Calculated properties

r2SCAN gives an N vacancy near the interface of SiO2 on Si3N4 (3.1 Å into the amorphous Si3N4 from interface 1, at a site bonded to 3 Si) (remark: one site in one model; a metastable level in HSE06; a nearby site is lower; a lower state of another sort isn't counted; not converged with the cell's size; the same calculation in HSE06 missed its lab check) a (-2/-3) charge transition level above the VBM of amorphous Si3N4 of 2.12 eV.